{"formula": "Al₃Ru₄Ti", "sg": "I4/mmm, #139", "case": "(100)-oriented surface", "xc": "RPBE", "surface energy γ [J m⁻²]": 2.14}
{"formula": "palmierite-type barium orthovanadate", "case": "(10-11)-oriented surface", "xc": "r2SCAN+rVV10", "surface energy γ [J m⁻²]": 0.82}
{"formula": "AuO₂Sc", "sg": "P6₃/mmc, #194", "case": "(20-21)-oriented surface", "xc": "r2SCAN+U+rVV10", "remark": "may be polar", "surface energy γ [J m⁻²]": 1.29}
{"formula": "AlCuPt₂", "sg": "P4/mmm, #123", "case": "(101)-oriented surface", "xc": "r2SCAN meta-GGA", "surface energy γ [J m⁻²]": 1.96}